Simulation summary

one N atom replacing one O atom in amorphous In-Ga-Zn oxide (In:Ga:Zn atomic ratio 2:1:1), on O site, pre-defect bond distances 1.98 Å to Zn and 2.07/2.15/2.28 Å to In by hybrid DFT (HSE06) (remark: a learned potential made the glass; not checked against measurements, and a related check on crystals missed; a single hole may be bound too weakly; one site in one model) => transition level ε(0/+1) measured down from the CBM 0.12 eV, transition level ε(-1/0) measured down from the CBM 1.06 eV, transition level ε(0/+1) measured from the VBM 2.13 eV, transition level ε(-1/0) measured from the VBM 1.19 eV
β-Si₃N₄(0001) with 6.0 OH/nm² and 6.0 NH/nm², bis(ethylcyclopentadienyl)ruthenium adsorbed, slab cell with a surface area of 1.50 nm² by r2SCAN+rVV10 (remark: the slab has a lower form) => d_min(Ru_molecule–H_surface) 2.57 Å, Bader charge of the adsorbate 0.07 e
the gas-phase protolysis AlCl3 + HI → AlCl2I + HCl by transition-state theory with Eckart tunneling on r2SCAN-D4//ωB97X-D3(BJ) (remark: the same calculation in ωB97M-V missed its lab check on rates) => common logarithm of the high-pressure limiting rate coefficient in cm³ molecule⁻¹ s⁻¹ at 100 °C -11.2, common logarithm of the high-pressure limiting rate coefficient in cm³ molecule⁻¹ s⁻¹ at 200 °C -11.4, common logarithm of the high-pressure limiting rate coefficient in cm³ molecule⁻¹ s⁻¹ at 300 °C -11.6, common logarithm of the high-pressure limiting rate coefficient in cm³ molecule⁻¹ s⁻¹ at 400 °C -11.7
otherwise H-covered Si(001)-2×1, reaction F* + H* → HF(g) (recombinative desorption) at neighbouring atoms of two dimers in one row (Ge-F and Ge-H), 2.36 nm² cell by transition-state theory on rev-vdW-DF2//r2SCAN+rVV10 (remark: r2SCAN+rVV10 missed its lab check on barriers; a state with two lone dangling bonds may have a lower, spin-polarized form; the products lie above the transition state) => common logarithm of the reaction rate constant over the barrier (s⁻¹) at T = 400 °C 1.3, common logarithm of the reaction rate constant over the barrier (s⁻¹) at T = 600 °C 4.0, common logarithm of the reaction rate constant over the barrier (s⁻¹) at T = 800 °C 5.7, common logarithm of the reaction rate constant over the barrier (s⁻¹) at T = 1000 °C 6.9
aqueous Ga(OH)₂(H₂O)-SbH₂ + HF reaction (Ga–Sb cleavage, GaSb cluster model), plus 3 explicit H2O, etchant conc. 1 M, route beginning with attachment of the incoming group to the metal by ωB97M-V/C-PCM//B3LYP-D4 (remark: this method missed its lab check; includes the metal's uptake of water; the metal may hold too few waters) => complexation free energy at 25 °C (reactant complex minus separated reactants) -4.6 kJ/mol, Gibbs energy of the first transition state relative to the separated reactants (Ga-F forms, Ga-O breaks and 3 H transfers, 25 °C) 17.8 kJ/mol, free energy of intermediate 1 (bond not yet cleaved, new ligand other than water bound to the metal) at 25 °C with respect to the separated reactants -40.6 kJ/mol, free energy of the second transition state (Ga–Sb bond breaking) relative to the isolated reactants at 25 °C 73.5 kJ/mol, Gibbs energy of the second intermediate relative to the separated reactants (with the bond broken and a new group other than water on the metal, 25 °C) 69.7 kJ/mol, ΔG(TS3, H transfer) vs. separated reactants at 25 °C 72.6 kJ/mol
amorphous In-Ga-Zn-O (In:Ga:Zn = 1:1:2), Ga atom (bonded to 4 O at 1.83 to 1.90 Å), sample 1, generated by quenching, no defect introduced by DFT (r2SCAN) (remark: such values missed their lab check; a learned potential made the glass; the sign means little, as η is near 1) => ⁷¹Ga C_Q 15.6 MHz, quadrupolar asymmetry parameter ηQ 0.94
gas-phase reaction GeMe3(tBu) → GeHMe3 + Me2C=CH2 by transition-state theory on ωB97M-V//PBE0-D3(BJ) (remark: not checked against measurements) => log10 k_uni (s⁻¹) in the high-pressure limit at 200 °C -30.6, log10 k_uni (s⁻¹) in the high-pressure limit at 300 °C -22.8, log10 k_uni (s⁻¹) in the high-pressure limit at 400 °C -17.3
amorphous InGaZnO₄ generated with a cooling rate of 270 K/ps, O atom (bonded to 3 In; to 3 In and 1 Ga without the defect; 2.08 Å from the defect) at an O vacancy (charge +2; the missing O was bonded to 3 In and 1 Ga; nearest metals In at 2.2 Å, In at 2.3 Å, Ga at 2.3 Å, In at 2.7 Å and In at 3.4 Å) by DFT (r2SCAN) (remark: such values missed their lab check; a learned potential made the glass; the structure isn't a minimum in HSE06) => ¹⁷O quadrupolar coupling constant C_Q 5.99 MHz, quadrupolar asymmetry parameter ηQ 0.48